Formula, Space group, System, Functional, Result
MoSe2Te2Zr, No. 6, "freestanding sheet, 2 layers", rev-vdW-DF2, DOS within ~0.2 eV of E_F 0.527 states/eV per atom
(11-20) NiPt surface, No. 166, 9.5 Å film, PBE, DOS within ~0.2 eV of E_F 1.601 states/eV per atom; spin polarization near E_F -64.56 %; highest spin moment of any atom 0.892 μB